Simulation summary

cubic Ti8CN (Fm-3m, cubic) by BLYP → mean atomic volume 15.2 A^3/atom
rhombohedral Li3MoS3F3 (R3, rhombohedral) by PBEsol (remark: without LO-TO splitting) → highest-frequency Γ mode without LO–TO splitting 487 1/cm